compound	space group	method	share of polar phonons in the pure crystal's scattering of electrons at 300 K [%]	ratio of the best axis's peak power factor with electrons at 300 K by AMSET to the worst axis's at that doping	peak power factor with electrons at 300 K by AMSET along the best axis [μW/(cm K²)]	conductivity with 10¹⁹ electrons per cm³ at 300 K by AMSET [S/cm]	mobility with 10¹⁹ electrons per cm³ at 300 K by AMSET [cm²/(V s)]
Hg2MgTe3	Cc	AMSET without the carriers' screening of phonons (r2SCAN's bands fitted to HSE06's, with spin-orbit coupling)	99	1.0	2.5	533	333